r2SCAN+D3(BJ)-ATM run on NbMoRuC (11-20) surface (P-6m2), film thickness 7.5 Å finished: density of states N(E) averaged over approximately EF ± 0.2 eV = 0.669 states/eV per atom
LDA run on SrMg4Pd2 (P42/mnm) finished: density of states N(E) averaged over approximately EF ± 0.4 eV = 0.422 states/eV per atom
SOGGA run on In3As2P (Cmc21) finished: shear modulus (VRH average) = 27.03 GPa, isotropic Young's modulus in the Voigt–Reuss–Hill (VRH) scheme = 70.57 GPa, maximum zone-centre phonon frequency ω_max of the modelled cell = 319.1 cm⁻¹, Poisson's ratio (Hill) = 0.306, empirically predicted hardness HV = 4.081 GPa, longitudinal sound velocity vl (polycrystalline) = 4.227 km s⁻¹
PET-OMat-S (machine-learned potential) run on BaPt2P (I41/amd), S at the P position, site fraction 1/8 finished: substitutional energy = -0.04 eV
rev-vdW-DF2 run on As2O3 (C2) finished: bulk modulus K = 16 GPa [expt.: As2O3 (amorphous): bulk modulus 10.9 GPa]
DD-PBE0 run on Mg4TiSiO8 (C2/m), Al at the Si position, site fraction 1/4 finished: M_tot per cell = 1 Bohr magnetons
vdW-DF2 run on Ir2AuZn4 (Cmmm) finished: density of states N(E) averaged over approximately EF ± 0.4 eV = 0.298 states/eV per atom
TM run on Hf2GaAl3 (R-3m) finished: density of states N(E) averaged over approximately EF ± 0.4 eV = 0.363 states/eV per atom
AM05 run on Zr4CO (Pnc2), neutral Zr vacancy defect (next to 2 C and 1 O), 24-atom supercell finished: density of states N(E) averaged over approximately EF ± 0.4 eV = 0.743 states/eV per atom
HSE06 run on Mg2Cu2HfSiO8 (C2/m) (remark: doubtful: it includes the strain energy of another functional's geometry) finished: ΔE_mix vs. Imma MgCuHfO4 and Imma MgCuSiO4 = 40.03 meV per atom
HSE06 run on In3ScO6 (R-3) finished: lattice constant a = 9.097 Å, cell length c = 10.74 Å, density ρ = 6.280 g/cm³, avg. NN distance rNN = 2.107 Å, mean nearest-neighbour (NN) distance of indium for a coordination number of 6 = 2.200 Å
LDA run on ZrIrNiAl (110) surface (F-43m), film thickness 6.6 Å (remark: doubtful: it includes the strain energy of another functional's geometry) finished: surface energy per unit area = 2.08 J/m^2